First-principles data

With r2SCAN shifted to the HSE06 gap, we obtain for Li2MgW2O8 [P-1] a refractive index at long wavelengths of 2.06, an electronic permittivity of 4.24, a refractive index at 589 nm of 2.11, a birefringence at long wavelengths of 0.108, a birefringence at 589 nm of 0.121 and a Abbe number of 31.